tetragonal Al₂CdTe₄ [P4̄2m] / HSE06+D3 / formation energy: -0.49 eV per atom
tetragonal LaKSbH [P4/nmm] / r2SCAN+rVV10 / volume: 28.2 Å³ per atom